| Crystal | Space group | System | Functional | Electron affinity [eV] |
|---|---|---|---|---|
| In5As2Sb3 | Cm | (010) surface, 9.0 Å film | DFT (LDA) | 4.2 |